Calculated properties

Crystal & Symmetry & Functional & Result \\
\hline
Co3Ga2Al & P4/mmm, No. 123 & r²SCAN & formation energy -0.3 eV atom⁻¹ \\
Cd2Hg2SSe3 & P3m1, No. 156 & Stillinger-Weber (force field) & shear modulus (VRH average) 26.17 GPa; isotropic Young's modulus in the Voigt–Reuss–Hill (VRH) scheme 67.90 GPa; C11 93.45 GPa; C12 39.80 GPa; C13 35.12 GPa; C33 95.93 GPa \\